Computed values

| Compound | Symmetry | Case | Functional | Remark | E_surf [J/m^2] |
|---|---|---|---|---|---|
| Ga2Mn5Si | Cmcm | (100) surface plane | DFT (r2SCAN) | - | 1.63 |
| Ge2TeSe | R-3m | (21-34) surface | DFT (r2SCAN) | - | 0.21 |
| BaPd3Tl2 | P6mm | (10-11) surface plane | DFT (r2SCAN) | - | 0.83 |
| InAlBi2 | I-42d | (116) surface | DFT (r2SCAN) | - | 0.45 |
| GeSc5Te4 | I4/m | (110) surface plane | r2SCAN+rVV10 | - | 0.72 |
| S2Sc4Te | Cmcm | (001) surface plane | DFT (PBEsol) | - | 0.99 |
| As4FeNi | P2/m | (110) surface plane | DFT (r2SCAN) | - | 0.94 |
| Mg4Te3Se | Pmn21 | (210) surface | r2SCAN+rVV10 | - | 0.46 |
| Hf2TcOs | Fm-3m | (211) surface | DFT (r2SCAN) | - | 2.94 |
| NbOsSi | Pnma | (110) surface | DFT (r2SCAN) | - | 2.74 |
| Ga2O6Ti7 | C2/m | (30-1) surface plane | DFT (r2SCAN) | - | 1.31 |
| Co3Mn2Si | Cmmm | (010) surface plane | DFT (r2SCAN) | - | 2.05 |
| Cr8LuO48Te8Y7 | P-1 | (112) surface plane | r2SCAN+U | may be polar | 1.36 |
| AgAu8 | I4/mmm | (301) surface plane | DFT (r2SCAN) | - | 0.88 |
| MnFe2Co3 | P4/mmm | (110) surface | DFT (r2SCAN) | - | 2.71 |
| ThTi2O6 | C2/m | (20-1) surface | DFT (r2SCAN) | - | 0.85 |